First-principles data

Q: What does r²SCAN+U give for γ-iron(II) orthosilicate [Fd-3m] (remark: the magnetic order is undecided)?
A: The total magnetic moment per atom is 0.00 Bohr magnetons per atom.

Task: estimate the DFT-r2SCAN result for YAl3Se6 [P-31c].
Answer: total magnetic moment per atom 0.00 Bohr magnetons per atom

Q: What does r²SCAN+rVV10 give for AgScTe2 [P-3m1]?
A: The total magnetic moment per atom is 0.00 Bohr magnetons per atom.

Task: estimate the r²SCAN+rVV10 result for TlPaO<sub>3</sub> [Pm-3m].
Answer: total magnetic moment per atom 0.00 Bohr magnetons per atom

Task: estimate the DFT-PBEsol result for Hf<sub>11</sub>N<sub>12</sub> [P-3m1].
Answer: total magnetic moment per atom 0.00 Bohr magnetons per atom

Q: What does DFT-r2SCAN give for CsRbSn<sub>2</sub>P<sub>2</sub> [Pmc2<sub>1</sub>]?
A: The total magnetic moment per atom is 0.00 Bohr magnetons per atom.

Q: What does DFT-r2SCAN give for Sr<sub>2</sub>CoO<sub>4</sub> [I4/mmm] (remark: the magnetic order is undecided)?
A: The total magnetic moment per atom is 0.29 Bohr magnetons per atom.

Q: What does r²SCAN+rVV10 give for RaLaTi<sub>2</sub>O<sub>6</sub> [Pm-3m]?
A: The total magnetic moment per atom is 0.00 Bohr magnetons per atom.